HZO (HfZrO4) (Pmmn), +4.5% shear strain between [100] and [001]
functional: GGA-PBEsol
remark: doubtful
hole effective mass mh* harmonically averaged over directions: 1.596 m₀

CdSnS2 (R3m)
functional: r2SCAN+rVV10
hole effective mass mh* harmonically averaged over directions: 0.493 m₀